Simulation summary

r²SCAN run on Sc5P4O (space group I4) finished: formation enthalpy = -1.93 eV per atom
r2SCAN+rVV10 run on diarsenic trioxide (space group C2) finished: formation enthalpy = -1.28 eV per atom [experimental value: As2O3 (phase not stated): formation enthalpy = -154.1 kcal/mol (298 K)]
r²SCAN run on Ga2Ag8Cu (space group C2/m) finished: formation enthalpy = 0.04 eV per atom
r²SCAN run on Ir2Y2Sr (space group I4/mmm) finished: formation enthalpy = -0.61 eV per atom